Calculated properties

At the HSE level, a (10-10) film of FeCo4Pt (about 10 Å thick) shows a work function of 4.3 eV.